{"compound": "Pd5Au(010) slab", "space_group": "C2/m", "system": "4.1 Å film", "method": "hybrid DFT (HSE06)", "calculated bandgap [eV]": 0.00}
{"compound": "W2P3", "space_group": "C2/m", "method": "vdW-DF", "calculated bandgap [eV]": 0.00}